DFT results

Compound, Symmetry, Case, Theory, Remark, Result
Mo3SSe5, Cm, -1.5% biaxial strain in the (001) plane, MACE-MPA-0+D3(BJ) (machine-learned potential), -, strain energy Es 4.161 meV atom⁻¹; ⟨σ∥⟩ (tension positive) -2.364 GPa
PdPtSi₂, "P4mm, no. 99", -, DFT (r2SCAN), -, optical reflectivity at a wavelength of 589 nm 47.39 %; refractive index n (λ = 589 nm) 3.692; k at 589 nm 2.461; refractive index n (λ = 193 nm) 2.021; k at 193 nm 2.263
LaFe₄Al₈, "I4/mmm, no. 139", -1.5% biaxial strain in the (001) plane, PBEsol+DMFT, -, long-time d-shell moment in the paramagnet (maximum over sites) 1.008 μB; largest instantaneous d-shell magnetic moment 1.932 μB; mass enhancement factor 2.552
Si₂C₃, "Imma, no. 74", -, r2SCAN+D3(BJ)-ATM, "doubtful: the k-mesh, or the interpolation on it, may be too coarse", DOS within ~0.2 eV of EF 0.197 states/eV per atom
ordered In₀.₂Al₀.₈N, "Imm2, no. 44", -, LAK, -, cell volume per atom 11.4 Å³ per atom
ScInS₂, "P6₃/mmc, no. 194", "+1% biaxial strain in the (10-10) plane, other dimensions held", DFT (r2SCAN), -, hole effective mass mh* harmonically averaged over directions 0.311 m_0; strain energy Es 1.776 meV atom⁻¹; ⟨σ∥⟩ (tension positive) 1.236 GPa
Ag₄InSn₂Sb, "I4/mmm, no. 139", -, r2SCAN+rVV10, -, DOS within ~0.2 eV of EF 0.450 states/eV per atom
FeIr2Ge, Fm-3m, -, DFT (LDA), -, cell volume per atom 13.3 Å³ per atom
CuVF₆, "R3̄, no. 148", -, CHGNet 0.3.0 (machine-learned potential), without LO-TO splitting, maximum zone-center phonon frequency (no LO-TO splitting) 548 cm⁻¹
Ta₅BSn₃, "P6₃/mcm, no. 193", -, DFT (PBEsol), -, cell volume per atom 17.1 Å³ per atom
TaCoGe₂, "P4/nmm, no. 129", on the lattice of HfCoGe2, SevenNet-0 (machine-learned potential), -, G_VRH 43.58 GPa; aggregate Young's modulus Y (VRH) 118.8 GPa; single-crystal elastic constant C11 179.0 GPa; single-crystal elastic constant C12 136.5 GPa; single-crystal elastic constant C13 119.5 GPa; single-crystal elastic constant C33 188.9 GPa
triclinic tetrathiafulvalene (C₆H₄S₄), -, -, DFT (LDA), -, calculated E_gap 1.63 eV
C₈H₇AsO₂, "P2₁, no. 4", -, DFT (r2SCAN), -, electron effective mass m* 2.73 m_0
MnRu₄Pb₃, "I4/mmm, no. 139", -, DFT (r2SCAN), -, cell volume per atom 17.0 Å³ per atom
CoNi4Si10, C2/m, -3% uniaxial strain along [001], PET-OMat-S (machine-learned potential), -, cell volume per atom 13.0 Å³ per atom
SrCuSi₂, "Cmcm, no. 63", -, DFT (r2SCAN), -, cell volume per atom 19.2 Å³ per atom
Hf₅Zn₂Al, "I4/mmm, no. 139", -, BEEF-vdW, -, DOS within ~0.2 eV of EF 0.883 states/eV per atom
ordered Sr₂Zn₀.₅Cd₀.₅Ge₂OS₆, "P4̄, no. 81", -, DFT (r2SCAN), -, E_form -1.45 eV/atom
Mg₃SSe₂, "P3m1, no. 156", -, PET-OMAD-S (machine-learned potential), -, bulk modulus B 48 GPa
Tl₄MnSnF₁₂, "R3̄m, no. 166", +1% biaxial strain in the (0001) plane, DFT (r2SCAN), -, electron effective mass m* 4.70 m_0
TlPtF3, Pm-3m, -, DFT (PBEsol), -, DOS within ~0.2 eV of EF 0.254 states/eV per atom; G_VRH 11.23 GPa; aggregate Young's modulus Y (VRH) 32.36 GPa; single-crystal elastic constant C11 135.9 GPa; single-crystal elastic constant C12 68.62 GPa; single-crystal elastic constant C44 4.21 GPa
ordered Sn₀.₅Ge₁.₅C₃, "R3m, no. 160", -, DFT (PBEsol), -, E_form 0.99 eV/atom
CuAgB2Se4, I-4, -, ωB97X, -, calculated direct band gap 7.042 eV
MgPd₄Zn₂Ga, "P4/mmm, no. 123", -, BEEF-vdW, -, DOS within ~0.4 eV of EF 0.316 states/eV per atom